Calculated properties

| crystal | space group | system | functional | remark | principal value of A(⁵⁷Fe) closest to zero [MHz] | intermediate-magnitude eigenvalue of the iron-57 hyperfine A-tensor [MHz] | ⁵⁷Fe HFC tensor eigenvalue of greatest magnitude [MHz] | core contribution to A_iso(⁵⁷Fe) [MHz] |
|---|---|---|---|---|---|---|---|---|
| InGaZnO4 | P2/m | Fe substitutional on Ga, Ga and Zn ordered in rows, charge +1, spin 2, about Cs symmetry, nucleus: Fe with 5 O at 1.81 to 1.98 Å, part of the defect and with the most spin | HSE06 | transition-metal guests' couplings missed their lab check; the orbital term is left out, and may be large | -13.2 | -13.6 | -24.1 | -30.2 |
| hexagonal GaN | - | Fe interstitial, charge +1, spin 3/2, about C3v symmetry, nucleus: Fe with 3 N at 2.11 Å and 6 Ga at 2.29 to 2.53 Å, part of the defect and with the most spin | HSE06 | transition-metal guests' couplings missed their lab check; the orbital term is left out, and may be large | -12.9 | -17.8 | -17.8 | -29.2 |
| alpha-quartz SiO2 | P3221 | Fe substitutional on Si, charge +1, spin 3/2, about C2 symmetry, nucleus: Fe with 4 O at 1.69 Å, part of the defect and with the most spin | HSE06 | transition-metal guests' couplings missed their lab check; the orbital term is left out, and may be large | -9.84 | -10.2 | -21.0 | -28.5 |
| anatase TiO2 | I41/amd | Fe on Ti's site, charge -2, spin 2, about D2d symmetry, nucleus: Fe with 6 O at 2.04 to 2.11 Å, part of the defect and with the most spin | HSE06 | transition-metal guests' couplings missed their lab check; the orbital term is left out, and may be large | -11.8 | -27.3 | -27.3 | -31.8 |
| monoclinic HfO2 | P21/c | interstitial Fe, charge +1, spin 3/2, about Ci symmetry, nucleus: Fe with 4 O at 2.01 to 2.04 Å and 2 Hf at 2.48 Å, part of the defect and with the most spin | HSE06 | transition-metal guests' couplings missed their lab check; the orbital term is left out, and may be large | -9.12 | -15.4 | -37.8 | -31.6 |
| wurtzite ZnO | P63mc | Fe substitutional on Zn, charge +1, spin 5/2, about C3v symmetry, nucleus: Fe with 4 O at 1.89 to 1.90 Å, part of the defect and with the most spin | HSE06 | transition-metal guests' couplings missed their lab check; the orbital term is left out, and may be large | -18.9 | -19.0 | -19.0 | -28.4 |
| β-Si3N4 | - | Fe substitutional on Si, charge +1, spin 5/2, about Cs symmetry, nucleus: Fe with 4 N at 1.84 to 2.00 Å, part of the defect and with the most spin | HSE06 | transition-metal guests' couplings missed their lab check; a state with opposed spins is lower; not HSE06's ground state; the orbital term is left out, and may be large | -8.87 | -9.72 | -14.0 | -25.1 |